First-principles data

Crystal, Symmetry, Theory, Incompressibility [GPa]
Cu3Ga3Te4Se2, C2, r2SCAN+rVV10, 62